DFT results

When the (110) surface plane of HP3-silicon disulfide (17.1 Å film) is calculated with SevenNet-0 (machine-learned potential), the specific surface energy is 0.52 J m⁻².